r²SCAN run on Hf-Mn-Ag compound Hf3Mn2Ag in P4/mmm, pressure: 10 GPa finished: electronic DOS in a window of about ±0.2 eV centered on the Fermi energy = 0.589 states/eV per atom
HSE run on Ir-Pt-Ag-Al compound IrPtAg2Al4 in P4mm, -1.5% uniaxial strain parallel to [100] finished: electronic DOS in a window of about ±0.2 eV centered on the Fermi energy = 0.201 states/eV per atom, E_strain = 1.806 meV per atom, σ (uniaxial, tension positive) = -2.775 GPa
LDA run on Nb3MoC4 (niobium molybdenum carbide) in I4/mmm finished: electronic DOS in a window of about ±0.2 eV centered on the Fermi energy = 0.418 states/eV per atom
LDA run on NbWGe in P4/nmm, on the lattice of ZrWGe finished: electronic DOS in a window of about ±0.2 eV centered on the Fermi energy = 0.723 states/eV per atom
WC run on Pd-Au-In compound PdAuIn in I4mm finished: electronic DOS in a window of about ±0.2 eV centered on the Fermi energy = 0.368 states/eV per atom, average electron speed at the Fermi level = 10.18 10⁵ m/s
rMS-RPBEl run on HfRhCoGa in F-43m, +3.6% shear strain between [110] and [001] finished: electronic DOS in a window of about ±0.2 eV centered on the Fermi energy = 0.291 states/eV per atom, average electron speed at the Fermi level = 4.632 10⁵ m/s, spin polarisation of the electronic states near the Fermi level = 92.68 %, largest on-site spin moment = 1.117 Bohr magnetons
BLYP run on MoAu3Te4 (molybdenum gold telluride) in P-43m finished: electronic DOS in a window of about ±0.2 eV centered on the Fermi energy = 1.022 states/eV per atom, largest on-site spin moment = 0.070 Bohr magnetons
GGA-PBEsol run on PdAg2F5 (palladium silver fluoride) in C2/m finished: electronic DOS in a window of about ±0.2 eV centered on the Fermi energy = 0.180 states/eV per atom
LDA run on V3Co4Si (vanadium cobalt silicide) in Pmmm finished: electronic DOS in a window of about ±0.2 eV centered on the Fermi energy = 1.418 states/eV per atom, spin polarisation of the electronic states near the Fermi level = 23.29 %, largest on-site spin moment = 1.163 Bohr magnetons
r²SCAN run on Ir-Cu-Ag compound IrCu4Ag in P3m1, +2% uniaxial strain parallel to [11-20] (remark: doubtful: the average over energy may be far from the value at the Fermi level itself, and can even change the other way) finished: electronic DOS in a window of about ±0.2 eV centered on the Fermi energy = 0.512 states/eV per atom
mTASK run on Ag2CuAlSe4 (silver copper aluminum selenide) in I-4, +3.6% uniaxial strain parallel to [001] finished: electronic DOS in a window of about ±0.2 eV centered on the Fermi energy = 0.741 states/eV per atom
LDA run on Ti-Pt-Al compound Ti2PtAl3 in Cmmm finished: electronic DOS in a window of about ±0.2 eV centered on the Fermi energy = 0.702 states/eV per atom